With r²SCAN, we obtain for YScMo2C3 (#8) an elastic constant (C11) of 337 GPa, an elastic constant (C12) of 108 GPa, an elastic constant (C13) of 108 GPa, an elastic constant (C22) of 307 GPa, an elastic constant (C23) of 92.4 GPa and an elastic constant (C33) of 280 GPa. With r2SCAN+U, we obtain for BiNi4O8 (#148) a formation energy of -0.9 eV/atom. Calculations on MgZrTi2C (#123) with r²SCAN yield a unscreened plasma energy of free electrons of 1.99 eV, a lowest plasmon of 9.09 eV, a sunlight absorbed by an opaque piece of 48 %, a daylight through a 10 nm film of 26 % and a mean interband ε2 from 800 to 2500 nm of 25. Calculations on Hg3ZrS2Cl6 (#14) with r2SCAN+rVV10 yield a bulk modulus of 26 GPa.